Compound, Space group, Case, Theory, Remark, Formation energy [eV]
SnTi₉O₂₀, "C2/m, no. 12", "neutral O vacancy (V_{O}), under O-rich conditions, 4i site with fractional coordinates 0.06, 0, 0.25", r2SCAN, -, 4.2
monoclinic MoGd₂O₆, -, "neutral Mo vacancy (V_{Mo}), under molybdenum-rich conditions", r2SCAN, -, 12.8
Zn₃Ti₃N, "Fd3̄m, no. 227", "neutral Ti vacancy (V_{Ti}), under titanium-rich conditions", r2SCAN, -, 3.1
MgBaGe, "P4/nmm, no. 129", "neutral Mg vacancy (V_{Mg}), under magnesium-rich conditions", r2SCAN, -, 1.9
AgSbF₆, "Ia3̄, no. 206", "neutral Ag vacancy (V_{Ag}), under silver-rich conditions", r2SCAN, -, 1.7
Ca2V2O7, C2/m, "neutral V vacancy, V-rich", r2SCAN, -, 12.1
Ca6AgAu2, Immm, "neutral Au vacancy, site 4j at 0.5 0 0.13, Au-rich", r2SCAN, -, 2.0
Fe₄YSi₂, "Pnnm, no. 58", "neutral Fe vacancy (V_{Fe}), Wyckoff site 4g, x = 0.44, y = 0.15, z = 0, iron-rich environment", r2SCAN, -, 1.6
Rh₇Er₄Ge₆, "Im3̄m, no. 229", "neutral Er vacancy (V_{Er}), under erbium-rich conditions", r2SCAN, -, 4.4
LaPdGa, Pnma, "neutral La vacancy, La-rich", r2SCAN, -, 2.6
cubic RuSrO₃, "Pm3̄m, no. 221", "neutral Sr vacancy (V_{Sr}), under strontium-rich conditions", r2SCAN, "Another defect let the crystal relax to a form that is 22 meV per atom lower, so the crystal is unstable at 0 K, and these numbers are for the undistorted form", 5.8
CaAl₉ZrO₁₈B, "P6₃/m, no. 176", "neutral B vacancy (V_{B}), under boron-rich conditions", r2SCAN, -, 10.1
Ga₂Nb₃ZrC₂, "P3m1, no. 156", "neutral Nb vacancy (V_{Nb}), 1b site (1/3, 2/3, 0.5), Nb-rich conditions", r2SCAN, -, 3.5
CdCu₂GeSeS₃, "Cm, no. 8", "neutral Cu vacancy (V_{Cu}), under copper-rich conditions", r2SCAN, -, 0.5
InScO₃, "R3̄, no. 148", "neutral O vacancy (V_{O}), under oxygen-rich conditions", r2SCAN, -, 5.0
Zn2AlO2N, Cmc21, "neutral O vacancy, O-rich", r2SCAN, -, 5.2
KAg2SbS4, I-42m, "neutral K vacancy, K-rich", r²SCAN+rVV10, -, 3.4
monticellite (MgCaSiO₄), -, "neutral Si vacancy (V_{Si}), under silicon-rich conditions", r2SCAN, -, 13.1
CuYSb₂, "P4/nmm, no. 129", "neutral Sb vacancy (V_{Sb}), 2b site (0.75, 0.25, 0.5), under Sb-rich conditions", r2SCAN, -, 0.6
Hf4CuP, P4/mcc, "neutral Hf vacancy, Hf-rich", r2SCAN, -, 3.3
inverse spinel Zn2SnO4, Imma, "neutral Sn vacancy, Sn-rich", r2SCAN, -, 9.9
C49 HfSi₂, "Cmcm, no. 63", "neutral Si vacancy (V_{Si}), Wyckoff 4c, x = 0, y = 0.45, z = 0.25, silicon-rich", r2SCAN, -, 0.5
D019 Ir₃Mo, -, "neutral Mo vacancy (V_{Mo}), under molybdenum-rich conditions", r2SCAN, -, 2.5
ordered W₀.₅Mo₀.₅S₂, "Amm2, no. 38", "neutral Mo vacancy (V_{Mo}), under molybdenum-rich conditions", r²SCAN+rVV10, -, 7.1